r2SCAN+rVV10 run on GeHgK2Te4 (I-42m), neutral V_Te, Te-rich finished: formation energy = 1.29 eV